We ran r2SCAN meta-GGA on Zr2TiNi4Si4 [Imm2] and found that its energy of formation is -0.88 eV/atom.
We ran DFT (PBEsol) on RuCo4Al5 [Cmmm] ((001) in-plane biaxial strain of -2.4%, no out-of-plane cell relaxation) and found that its density of states within about 0.2 eV of the Fermi level is 0.307 states/eV per atom, its energy relative to the unstrained cell is 21.38 meV/atom and its mean in-plane stress, positive in tension is -12.63 GPa.
We ran r2SCAN+rVV10 on TiB [I4_1/amd] and found that its density of states within about 0.2 eV of the Fermi level is 0.470 states/eV per atom.
We ran HSE12 on Hf8Si [I4/mmm] and found that its density of states within about 0.2 eV of the Fermi level is 0.576 states/eV per atom.
We ran HSE06 hybrid DFT on Sr2IrO4 [I4/mmm] and found that its spin polarisation near the Fermi level is -100 %, its elastic constant C13 is 76.29 GPa, its elastic constant C33 is 252.1 GPa, its elastic constant C44 is 63.34 GPa and its largest spin moment on one atom is 0.550 μB. In the lab, Sr2IrO4 (I41/acd) shows an ordered moment of 0.3 μB (for Ir).
We ran DFT (PBEsol) on K4NiPdS4 [C2/m] (-2.4% biaxial strain parallel to (001)) and found that its energy relative to the unstrained cell is 5.355 meV/atom and its mean in-plane stress, positive in tension is -1.538 GPa.
When ordered Cd0.25Hg0.75S0.625Te0.375 [P3m1] is calculated with Stillinger-Weber (force field), the bulk modulus is 53 GPa.
When Ru2O2BrCl3 [C2] is calculated with DFT-LDA, the calculated band gap is 0.00 eV.
When Ca4AuCu3 [Pmm2] is calculated with PET-OMat-S (machine-learned potential), the volume is 24.3 Å³/atom.
We ran DD-r2SCANH on C6H14O5 [C2] (at a pressure of 3 GPa) and found that its calculated smallest direct gap is 10.11 eV.
We ran SOGGA on Mn2Fe2PdNi3 [C2/m] and found that its net moment is 0.00 μB/atom.
When MgSe2 [Pnnm] is calculated with DFT (PBEsol), the shear modulus (Hill average) is 22.88 GPa, the Young's modulus (Hill average) is 60.00 GPa, the Poisson's ratio (Hill average) is 0.311, the longitudinal speed of sound in a polycrystal is 4.344 km/s and the transverse speed of sound in a polycrystal is 2.274 km/s.
We ran DFT (PBEsol) on ordered Sc0.4In0.4Ga0.2N [R3m] (at a pressure of 10 GPa) and found that its mean electron mass is 0.49 m_e.
When Co2Pt2Ni3 [C2/m] (under uniaxial strain of +2.4% in the [010] direction) is calculated with PBEsol+DMFT, the largest lasting moment of a d shell in the paramagnet is 1.216 μB, the largest instantaneous moment of a d shell is 1.762 μB and the mass enhancement of the quasiparticles is 2.453.
We ran vdW-DF2 on C26H10N4O4 [P-1] (remark: doubtful: it includes the strain energy of another functional's geometry) and found that its energy of formation is -0.11 eV/atom.
When In4Ga2N3As3 [P3m1] is calculated with PET-OMat-S (machine-learned potential), the shear modulus (Hill average) is 24.93 GPa, the Young's modulus (Hill average) is 66.88 GPa, the elastic constant C11 is 93.11 GPa, the elastic constant C12 is 55.32 GPa, the elastic constant C13 is 51.46 GPa and the elastic constant C33 is 139.1 GPa.
When Ta3Mo5 [Imm2] (at a pressure of 4 GPa) is calculated with DFT (PBEsol), the density of states within about 0.2 eV of the Fermi level is 0.480 states/eV per atom.
When CsMgIrCl6 [P312] is calculated with HSE06 hybrid DFT (remark: doubtful: it includes the strain energy of another functional's geometry), the energy of formation is -1.46 eV/atom.
When LuNbSe4 [C2/c] (+0.5% biaxial strain parallel to (001)) is calculated with HSE06 hybrid DFT, the calculated smallest direct gap is 0.726 eV.
We ran r2SCAN meta-GGA on AuRh7 [Fm-3m] (under uniaxial strain of -1.2% in the [110] direction) and found that its density is 13.51 g/cm³, its mean distance to the nearest neighbour is 2.684 Å, its shortest distance from Rh to its first shell of neighbours is 2.684 Å, its longest distance from Rh to its first shell of neighbours is 2.720 Å and its mean transverse strain is 0.341 %.
When MoIr2Co [Ama2] (+3% uniaxial strain along [100]) is calculated with r2SCAN meta-GGA, the net moment is 0.35 μB/atom.
When Ca2NiN2 [C2/m] is calculated with PET-OMat-S (machine-learned potential), the bulk modulus is 74 GPa.
We ran PET-OMat-S (machine-learned potential) on IrNi2Ge4 [R-3m] and found that its elastic constant C44 is 68.81 GPa, its Poisson's ratio (Hill average) is 0.327, its longitudinal speed of sound in a polycrystal is 4.658 km/s, its transverse speed of sound in a polycrystal is 2.359 km/s and its elastic Debye temperature is 315.8 K.
We ran PET-OMAD-S (machine-learned potential) on Sc3Hf2N4 [R-3m] (remark: without LO-TO splitting) and found that its top optical phonon is 579 cm-1.
We ran DFT (PBEsol) on Cu3TeF8 [C222] (lattice fixed to that of Ag3TeF8) and found that its largest spin moment on one atom is 0.369 μB.
We ran PET-OMat-S (machine-learned potential) on TiCoBi [F-43m] and found that its bulk modulus is 126 GPa.
When Sr4Au3Sb [I4/mmm] (-2% biaxial strain parallel to (001)) is calculated with mTASK, the density of states within about 0.2 eV of the Fermi level is 0.480 states/eV per atom.
When MgZnSn [P6_3/mmc] is calculated with r2SCAN meta-GGA, the density is 5.642 g/cm³, the mean distance to the nearest neighbour is 2.873 Å, the lattice constant a is 4.782 Å, the lattice constant c is 6.195 Å and the mean distance from the Sn site to its 3 nearest neighbours is 2.761 Å.
We ran r2SCAN+D3(BJ) on C8H6BrN3O2 [P-1] (at 2 GPa) and found that its calculated band gap is 2.77 eV.
We ran DFT (PBEsol) on Cd5BeS5Te [P3m1] and found that its density is 4.859 g/cm³, its mean distance to the nearest neighbour is 2.443 Å, its lattice constant a is 4.077 Å, its lattice constant c is 20.40 Å and its mean distance from the Be site to its 4 nearest neighbours is 2.329 Å.
When BiF3 [P63/mmc] is calculated with DFT-LDA, the median energy of the optical transitions is 7.378 eV.
We ran HSE06 hybrid DFT on Ba2IrHgN [P4/mmm] and found that its calculated band gap is 0.00 eV.